Computed values

With r2SCAN+rVV10, we obtain for single Cu atom on a pristine 2D InSe sheet, one monolayer thick and freestanding (remark: not checked against measurements; may not be converged; a trap on the path costs more to leave) an energy barrier for passing through the monolayer from the landing site of 0.11 eV. With HSE06+rVV10 on r2SCAN+rVV10 geometries, we obtain for one Ru atom on free-standing monolayer 1T-PtSe2 with one Pt vacancy (remark: not checked against measurements; a trap on the path costs more to leave; from below, a trap on the path costs more to leave; assumes that the spin changes freely) a crossing barrier from the upper face to the lower face, with the landed adatom as initial state of 0.70 eV and an out-of-plane diffusion barrier across the sheet from the bottom side, from the landing site of 4.01 eV. With RPBE on r2SCAN+rVV10 geometries, we obtain for Sn adatom on a free-standing 1H-WS2 monolayer with a nearest-neighbour S divacancy in the top layer (remark: not checked against measurements; assumes that the spin changes freely) a crossing barrier from the upper face to the lower face, with the landed adatom as initial state of 5.58 eV and an out-of-plane diffusion barrier across the sheet from the bottom side, from the landing site of 4.14 eV. Calculations on one Ti atom on suspended graphene with a V2 defect whose 4 dangling-bond atoms are exchanged alternately for N and O with HSE06+rVV10 on r2SCAN+rVV10 geometries (remark: not checked against measurements; leaving the opening costs more) yield an energy barrier for passing through the monolayer from the landing site of 0.41 eV. Calculations on lone iridium adatom on suspended monolayer 1H-WSe2 with one W vacancy and its entire first Se coordination shell of six atoms also vacant with r2SCAN+rVV10 (remark: not checked against measurements; the empty opening is metastable; the atom falls into the opening, which then holds it; leaving the opening costs more) yield an energy barrier for passing through the monolayer from the landing site of 0.00 eV. Calculations on a single Ni adatom on free-standing graphene with a divacancy whose reconstruction gives three five-membered and three seven-membered rings with rev-vdW-DF2 on r2SCAN+rVV10 geometries (remark: not checked against measurements) yield an energy barrier for passing through the monolayer from the landing site of 2.45 eV. Calculations on one lithium atom on an unsupported InSe monolayer with one selenium vacancy on the upper side with rev-vdW-DF2 on r2SCAN+rVV10 geometries (remark: not checked against measurements) yield a crossing barrier from the upper face to the lower face, with the landed adatom as initial state of 1.10 eV and an out-of-plane diffusion barrier across the sheet from the bottom side, from the landing site of 1.18 eV. With r2SCAN+rVV10, we obtain for lone palladium atom on a free-standing one-layer h-BN membrane with a 21.8° pentagon/heptagon tilt grain boundary of the B-B bonded type (remark: not checked against measurements) a crossing barrier from the upper face to the lower face, with the landed adatom as initial state of 3.75 eV and an out-of-plane diffusion barrier across the sheet from the bottom side, from the landing site of 3.47 eV.